First-principles data

r²SCAN+rVV10 run on t-phase ZrO₂ (space group P42/nmc), lattice-matched to the polar phase's (001) plane under -3% biaxial strain, in its own preferred orientation by energy finished: Born effective charge Z* of Zr (average) = 5.46 e, Born effective charge Z* of O (average) = -2.73 e